DFT results

DFT-r2SCAN predicts that In$_2$MgPd$_3$ (P$\bar{3}$m1) has an ε$_2$^inter(3 eV) of 8.7 and an ε$_2$^inter(5 eV) of 6.0. DFT-r2SCAN predicts that TiNb2B4 (Immm) has a principal component of the electric field gradient at the titanium site of -1.91 ×10²¹ V/m², an EFG asymmetry parameter η at the Ti site of 0.93, an absolute value of eQV_zz/h at the titanium nucleus of 11.4 MHz, a highest nuclear quadrupole resonance frequency of titanium of 2.22 MHz, a principal component of the electric field gradient at the niobium site of -3.39 ×10²¹ V/m² and an EFG asymmetry parameter η at the Nb site of 0.49. DFT-r2SCAN predicts that Al$_3$CoNiPtZr$_3$ (P$\bar{6}$) has an average Bader volume of Zr of 14.0 Å^3, an average Bader volume of Co of 20.3 Å^3, an average Bader volume of Ni of 24.6 Å^3, an average Bader volume of Pt of 28.6 Å^3 and an average Bader volume of Al of 10.7 Å^3. DFT-HSE06 gives stannite-type CoCu$_2$Se$_4$Sn a calculated smallest direct gap of 1.07 eV and a calculated E$_g$^SOC of 1.02 eV. DFT-r2SCAN gives Rh2VAl (I4/mmm) a magnetic moment per atom of 0.27 μB/atom. DFT-r2SCAN gives Y4Ru3Au (P4/mmm) a N(E$_F$) of 0.46 per eV per atom. DFT-r2SCAN gives Au$_3$PdY$_4$ (Pmm2) a bare Drude plasma energy of 3.77 eV, an unscreened plasma energy (minimum over polarisation directions) of 2.90 eV, a lowest bulk plasmon energy of 12.20 eV, a LSPR quality factor −ε′/ε″ (λ = 633 nm) of 0.63, a solar energy absorption of an opaque layer of 38 % and a T$_{lum}$ (film thickness 10 nm) of 38 %. DFT-r2SCAN gives Au$_3$Fe$_2$Pd$_4$ (C2/m) a ρ × λ (worst axis) of 14.6 ×10⁻¹⁶ Ω m² and a charge-current spin polarization P$_j$ of 49 %.